First-principles data

formula & space group & case & method & remark & binding energy E$_{b}$ between the vacancy and the S interstitial (zero-point vibrations omitted, positive if binding is favourable) [eV] & trapping energy of interstitial sulfur at the vacancy (positive if trapping is favourable, including r2SCAN zero-point energy) [eV] \\
\hline
tantalum disilicide & P6$_{2}$22 & one S atom captured by the Ta monovacancy, 5 Si and 1 Ta around the sulfur atom & r2SCAN+rVV10 on rescaled r2SCAN geometries & not checked against measurements & 3.90 & 3.91 \\